{"formula": "HfNiPb", "sg": "F-43m", "xc": "r2SCAN meta-GGA", "E_form [eV/atom]": -0.40}